Simulation summary

band alignment (HSE06, as a correction to r2SCAN) gives the (10-1) face of Sc2HfO5 in C2/c, monoclinic (against: GaAs) (remark: about 0.6 eV less on a face of like energy) a HSE06 VBO for holes coming from GaAs of 2.70 eV.
band alignment (HSE06, as a correction to r2SCAN) gives the (10-1) surface of Sc2TiO5 in C2/c (remark: about 0.9 eV more on a face of like energy) a HSE06 VBO for holes coming from GaAs of 2.21 eV.
band alignment (HSE06, as a correction to r2SCAN) predicts that the (102) surface of La2WO6 in P212121 (against: GaAs) (remark: about 0.5 eV more on a face of like energy) has a HSE06 VBO for holes coming from GaAs of 1.62 eV.